{"compound": "alpha-diniobium carbide", "space_group": "Pnma", "system": "Mn on the Nb site (site 2 of 2), sublattice concentration 1/16", "method": "PBEsol", "density of states within about 0.4 eV of the Fermi energy [states/eV per atom]": 0.471, "spin polarisation near the Fermi level [%]": -0.23, "M_tot per cell [μB]": 0.948, "maximum site-projected spin moment [μB]": 1.164}
{"compound": "tetragonal Zr2Pt9Sn intermetallic", "space_group": "P4/mmm", "method": "r2SCAN+SOC", "density of states within about 0.4 eV of the Fermi energy [states/eV per atom]": 0.236}
{"compound": "orthorhombic CaAg4P2 (calcium silver phosphide)", "space_group": "Cmmm", "system": "neutral Ca self-interstitial, supercell of 35 atoms", "method": "PBEsol", "density of states within about 0.4 eV of the Fermi energy [states/eV per atom]": 0.248}
{"compound": "trigonal HfPd2Te6 (hafnium palladium telluride)", "space_group": "P-3m1", "system": "Se on the Te site (site 2 of 3), sublattice concentration 1/24", "method": "HSE06+D3(BJ)", "density of states within about 0.4 eV of the Fermi energy [states/eV per atom]": 0.358}
{"compound": "NbRhCu4", "space_group": "F-43m", "system": "neutral Nb-on-Rh antisite, 24-atom cell", "method": "SG4", "density of states within about 0.4 eV of the Fermi energy [states/eV per atom]": 0.678}
{"compound": "tetragonal Nb3Ir4Zn intermetallic", "space_group": "P4/mmm", "system": "Rh on the Ir site (next to 4 Ir and 8 Nb), sublattice concentration 1/16", "method": "r2SCAN+rVV10", "density of states within about 0.4 eV of the Fermi energy [states/eV per atom]": 0.735}
{"compound": "orthorhombic dicalcium cuprate", "space_group": "Immm", "system": "Pt on the Cu site, 20% Pt-doped", "method": "HSE06", "remark": "doubtful: the average over energy may be far from the value at the Fermi level itself, and can even change the other way", "density of states within about 0.4 eV of the Fermi energy [states/eV per atom]": 0.048}
{"compound": "tetragonal Co2Ni3Al5 intermetallic", "space_group": "P4/mmm", "system": "neutral Al monovacancy (site 3 of 3), supercell of 40 atoms", "method": "r2SCAN", "density of states within about 0.4 eV of the Fermi energy [states/eV per atom]": 0.469}
{"compound": "tetragonal Ca3In12Sn intermetallic", "space_group": "P4/mmm", "system": "Tl on the In site (site 1 of 5), sublattice concentration 1/24", "method": "PBEsol", "density of states within about 0.4 eV of the Fermi energy [states/eV per atom]": 0.481}
{"compound": "hexagonal ZnNb4C2P", "space_group": "P-6m2", "system": "Au on the Zn site, sublattice concentration 1/4", "method": "HSE06", "density of states within about 0.4 eV of the Fermi energy [states/eV per atom]": 0.242}
{"compound": "orthorhombic Fe2CoPt3Ni2 intermetallic", "space_group": "Pmmm", "method": "MS-B86bl", "density of states within about 0.4 eV of the Fermi energy [states/eV per atom]": 0.528, "spin polarisation near the Fermi level [%]": -35.12, "maximum site-projected spin moment [μB]": 3.237}
{"compound": "Ge2BiGaTe5", "space_group": "R3m", "method": "HSE03", "density of states within about 0.4 eV of the Fermi energy [states/eV per atom]": 0.275}